clean GaAs(110) slab, surface As atom (bonded to 3 Ga, and to Sn of the adsorbate; 0.4 Å below the adsorbate-free surface's top heavy atom) beside intact adsorbed Sn(NMe2)4, adsorption density 0.74 nm⁻²; r2SCAN ΔSCF on r2SCAN+rVV10 geometries (remark: its lab check passed, but had no case like this; partly dissociated, with a bond stretched by over 18%); ΔBE(As 3d5/2) vs. the substrate peak: -0.07 eV; initial-state As 3d5/2 chemical shift referenced to the substrate signal: -0.14 eV; core-hole screening contribution to the As 3d5/2 BE shift relative to the substrate signal: 0.07 eV